Q: What does AM05 give for tetragonal NbMnNi<sub>2</sub> (I4/mmm, #139)?
A: The theoretical band gap is 0.0 eV.

Task: estimate the DFT (PBEsol) result for SrCu2SiS4 (P-421m).
Answer: volume 20 Å³/atom

Task: estimate the SCAN+rVV10 result for hexagonal YFe<sub>2</sub>N<sub>6</sub> (P6/mmm, #191).
Answer: formation energy -0.1 eV/atom

Q: What does PET-OMAD-S (machine-learned potential) give for monoclinic Hg<sub>2</sub>Mg<sub>2</sub>S<sub>3</sub>Te (Cm, #8)?
A: The volume is 26 Å³/atom.